ZnO in Pnma
functional: r2SCAN
number of electrons in occupied 3d states per Zn atom: 9.9
VBM-referenced center of mass of the occupied Zn 3d partial DOS: -4.66 eV
number of electrons in occupied 2p states per O atom: 5.4
VBM-referenced center of mass of the occupied O 2p partial DOS: -3.07 eV